compound  space group  system  method  remark  result
C28H12F4N4O2S2  P-1  at a pressure of 1 GPa  r²SCAN+D4  doubtful  directionally averaged hole effective mass (harmonic mean) 1.284 m₀
Rb2AuCuSe2  C2/m  -  HSE06  -  calculated min. direct gap 2.384 eV
CaC2  I4/mmm  -3.6% biaxial strain parallel to (110)  PBEsol  -  calculated electronic band gap 0.85 eV
NiPbH6  R-3m  -  optB88-vdW  -  G_VRH 24.82 GPa; polycrystalline Young's modulus (Hill) 63.07 GPa; Poisson's ratio νH in the Hill approximation 0.270; vL (polycrystal) 3.605 km/s; transverse acoustic velocity vT in polycrystalline form 2.022 km/s